Computed values

Calculations on a complex of Ga on the Si site and P on the Si site (Ga_Si–P_Si) in α-quartz O2Si (lowest-energy configuration for each charge state) with HSE06 (remark: not checked against measurements) yield a transition level above valence band (+1/0) of 0.48 eV, a pressure coefficient of the transition level's height above the valence band (+1/0) of 7 meV/GPa and a pressure coefficient of the transition level's depth below the conduction band (+1/0) of 98 meV/GPa.
With DD-PBE0 on r2SCAN geometries, we obtain for nickel interstitial in amorphous ZrSiO4 (mean over the most stable site of each cell) (remark: not checked against measurements; a learned potential made the glass; charge or spin leaves the guest in some cells; an electronic state is unsure; this method may prefer other sites) a transition level above valence band (+3/+2) of 0.99 eV.
With DD-RSH-CAM, we obtain for Pd on La's site in cubic La2O3 [Ia-3] (on the 8a site with 6 O neighbours at a mean 2.45 Å) (remark: less sure for a partly filled d or f shell; r2SCAN misplaces the host's 4f levels; the carriers may be the host's own; a charge may not be stable; the host's gap may be too wide) a transition level above valence band (+3/+1) of 1.68 eV and a transition level below conduction band (+3/+1) of 4.54 eV.
Calculations on Pd on the Mg site (Pd_Mg) in MgSe4Zn3 [P-43m] (atomically ordered alloy) with HSE06 (remark: less sure for a partly filled d or f shell; the host's gap may be too narrow) yield a transition level above valence band (+1/0) of 0.56 eV, a transition level below conduction band (+1/0) of 2.08 eV, a transition level above valence band (0/-1) of 1.43 eV and a transition level below conduction band (0/-1) of 1.21 eV.
With HSE06, we obtain for Rh on the In site (Rh_In) in cubic InP [F-43m] (spin-polarized, total moment 1 μB at charge state +1 and 2 μB at charge state 0) (remark: the spin is unsure) a transition level above valence band (+1/0) of 0.50 eV and a transition level below conduction band (+1/0) of 0.85 eV.
Calculations on I on Se's site in monoclinic As2Se3 [P21/c] (on the 4e site with 2 As neighbours at a mean 2.43 Å) with G0W0@r2SCAN + r2SCAN+rVV10 relaxation energies (remark: not converged with the cell's size; not checked against measurements) yield a transition level above valence band (+1/0) of 1.24 eV.
Calculations on Ca on the Si site (Ca_Si) in zircon (O4SiZr) with HSE06 (remark: the host's gap may be too narrow) yield a transition level above valence band (+3/+1) of 1.06 eV and a transition level below conduction band (+3/+1) of 5.40 eV.
Calculations on a complex of Si on the Al site and Si on the Al site (Si_Al–Si_Al) in θ-Al2O3 [C2/m] (lowest-energy configuration for each charge state) with DD-r2SCAN (remark: the pair may not be bound; its two charges lie on unlike sites or axes; not checked against measurements) yield a transition level above valence band (+2/0) of 6.64 eV, a pressure coefficient of the transition level's height above the valence band (+2/0) of 4 meV/GPa and a pressure coefficient of the transition level's depth below the conduction band (+2/0) of 41 meV/GPa.
Calculations on Si on Al's site next to Ti on Al's site in wurtzite AlN [P63mc] (in its lowest form at each charge) with r²SCAN (remark: not checked against measurements) yield a transition level above valence band (+1/0) of 3.81 eV, a pressure coefficient of the transition level's height above the valence band (+1/0) of 11 meV/GPa and a pressure coefficient of the transition level's depth below the conduction band (+1/0) of 31 meV/GPa.
With HSE06, we obtain for Ir on the Ga site (Ir_Ga) in Al3GaP4 [P-43m] (atomically ordered alloy) (remark: spin-orbit coupling matters here, and is left out; less sure for a partly filled d or f shell) a transition level above valence band (+1/0) of 0.92 eV, a transition level below conduction band (+1/0) of 1.38 eV, a transition level above valence band (0/-1) of 1.39 eV and a transition level below conduction band (0/-1) of 0.92 eV.
With r²SCAN, we obtain for Si on Hf's site next to interstitial H in HfSiO4 [I41/amd] (in its lowest form at each charge) (remark: not checked against measurements) a transition level above valence band (+1/-1) of 3.09 eV, a pressure coefficient of the transition level's height above the valence band (+1/-1) of 45 meV/GPa and a pressure coefficient of the transition level's depth below the conduction band (+1/-1) of -20 meV/GPa.
With HISS, we obtain for a complex of Be on the Ga site and Mg on the Ga site (Be_Ga–Mg_Ga) in wurtzite GaN (spin-polarized, total moment 1 μB at charge state -1 and 0 μB at charge state -2) (remark: the pair isn't bound at some charges; this method missed its lab check) a transition level above valence band (-1/-2) of 1.31 eV and a transition level below conduction band (-1/-2) of 2.75 eV.